Calculated properties

Crystal  Functional  Remark  Thermochemical threshold energy at 0 K [eV]
gas-phase dissociative electron attachment e⁻ + SiMe2Br → SiMe2 + Br⁻  PBE0-D3(BJ)//ωB97X-D3(BJ)  not checked against measurements  0.05